{"compound": "tetragonal Ba₂Pd₄Sn₃Bi", "space_group": "P4̄m2", "system": "tin-site magnesium (4-fold site), 1/9 substitution", "method": "HSE06", "substitution energy [eV]": 0.05}
{"compound": "Ba2TiOF6", "space_group": "Cc", "system": "Cl substituting for F (site 2 of 6), 1 in 24", "method": "DD-RSH-CAM", "calculated widest gap near the Fermi level [eV]": 7.820, "calculated gap between filled and empty levels [eV]": 7.820}
{"compound": "Li3OsO4", "space_group": "C2/m", "method": "SevenNet-l3i5 (machine-learned potential)", "remark": "not the ground state", "energy of formation [eV per atom]": -1.58}
{"compound": "tetragonal Mg₃Ir₂Ag (110)", "space_group": "P4/mmm", "system": "slab thickness = 11.2 Å", "method": "HSE06", "remark": "doubtful: it includes the strain energy of another functional's geometry", "surface energy [J/m²]": 1.57}